Q: What does a collision-limit estimate on PBE0-D3(BJ) give for the gas-phase reaction Si(NH2)(OMe)3 → Si(NH2)(OMe)2 + OMe (remark: not checked against measurements)?
A: The upper limit of log10 k∞ (k∞ in s⁻¹) at 200 °C is -33.9, the upper limit of log10 k∞ (k∞ in s⁻¹) at 300 °C is -24.6 and the upper limit of log10 k∞ (k∞ in s⁻¹) at 400 °C is -18.1.

Q: What does PBEsol on HSE06 geometries give for an O vacancy (charge +2; 4.8 Å into the amorphous Al2O3 from the interface at the Ga face (0001) of Al0.25Ga0.75N; nearest its centre are Al at 2.1 Å, O at 2.5 Å and O at 2.7 Å) in a stack of Al2O3 on Al0.25Ga0.75N(0001) (remark: atoms' shifts narrowly missed their lab check; one small model of the interface; the glass has partly ordered; includes a wider rearrangement of the stack)?
A: The initial-state contribution to the defect-induced Al 2p binding-energy shift of an atom 3.3 Å from the defect's center is 0.40 eV, the initial-state contribution to the defect-induced Al 2p binding-energy shift of an atom 3.4 Å from the defect's center is 0.54 eV, the initial-state contribution to the defect-induced O 1s binding-energy shift of an atom 3.5 Å from the defect's center is 0.48 eV, the initial-state contribution to the defect-induced O 1s binding-energy shift of an atom 3.6 Å from the defect's center is 0.46 eV, the initial-state contribution to the defect-induced O 1s binding-energy shift of an atom 3.7 Å from the defect's center is -0.56 eV and the initial-state contribution to the defect-induced Al 2p binding-energy shift of an atom 3.7 Å from the defect's center is 0.88 eV.